HSE run on C-type Y2O3, aluminum replacing yttrium, charge +1, spin 1/2, on the Y site with 6 O at a mean 2.28 Å, about C1 symmetry, nucleus: Y with 6 O at 2.21 to 2.35 Å, 2.32 Å from the atom with the most spin (remark: the isotropic part lacks core polarization) finished: principal ⁸⁹Y hyperfine value (smallest in size) = 5.64 MHz, principal ⁸⁹Y hyperfine value (middle in size) = 5.91 MHz, principal ⁸⁹Y hyperfine value (largest in size) = 6.13 MHz
HSE run on monoclinic HfO2 (P21/c), Y on Hf's site next to interstitial Li, charge +1, spin 1/2, about C1 symmetry, nucleus: Y with 7 O at 2.16 to 2.35 Å, part of the defect, 2.28 Å from the atom with the most spin (remark: a lower, rearranged state exists; the isotropic part lacks core polarization) finished: principal ⁸⁹Y hyperfine value (smallest in size) = 3.17 MHz, principal ⁸⁹Y hyperfine value (middle in size) = 3.86 MHz, principal ⁸⁹Y hyperfine value (largest in size) = 4.23 MHz